Calculated properties

## BeHgMg2Te4 (R3m)
MACE-MPA-0 (machine-learned potential) results
remark: without LO-TO splitting
highest phonon wavenumber at q = 0 (without LO–TO splitting): 453 1/cm

## Al5As4Sb (#119)
GGA-PBEsol results
remark: without LO-TO splitting
highest phonon wavenumber at q = 0 (without LO–TO splitting): 374 1/cm

## HfTiAl2 (#123)
DFT-LDA results
remark: without LO-TO splitting
highest phonon wavenumber at q = 0 (without LO–TO splitting): 315 1/cm

## K2CuIrH6 (#164), +1% biaxial strain in the (0001) plane, other dimensions held
r²SCAN results
remark: without LO-TO splitting
highest phonon wavenumber at q = 0 (without LO–TO splitting): 1967 1/cm